{"compound": "In₈Pd₂Ce", "space_group": "C2/m", "method": "PBEsol", "In–neighbour distance averaged over the 7 closest atoms [Å]": 2.979}
{"compound": "GaMn₂V (110) surface", "space_group": "Fm-3m", "system": "4.1-Å-thick slab", "method": "LDA+SOC", "remark": "doubtful", "workfunction [eV]": 4.68}
{"compound": "Ti2Sn", "space_group": "P63/mmc", "method": "HSE12s", "remark": "doubtful: the average over energy may be far from the value at the Fermi level itself, and can even change the other way", "average DOS within approximately ±0.4 eV of the Fermi level [states/eV per atom]": 0.472}
{"compound": "IrB", "space_group": "Cmcm", "system": "(100) surface, 10.1 Å film", "method": "r2SCAN", "average nearest-neighbor distance ⟨dNN⟩ [Å]": 2.076, "extent of the slab's atomic coordinates along the surface normal [Å]": 7.852, "minimum distance between any two atoms [Å]": 2.053}